First-principles data

rhombohedral SnSiO4 [R-3m] (2 GPa) was studied in PBEsol (remark: doubtful), where its harmonic average of the effective mass of holes over crystal directions equals 3.648 m₀.

trigonal GaAlAs2 [P3m1] was studied in MS2, where its harmonic average of the effective mass of holes over crystal directions equals 0.191 m₀.

triclinic ZrTi3O8 [P1] was studied in PBE (remark: doubtful), where its harmonic average of the effective mass of holes over crystal directions equals 1.582 m₀.

tetragonal NaBiZr2O6 [P4/mmm] (in the NaBiTi2O6 lattice) was studied in WC (remark: doubtful), where its harmonic average of the effective mass of holes over crystal directions equals 1.458 m₀.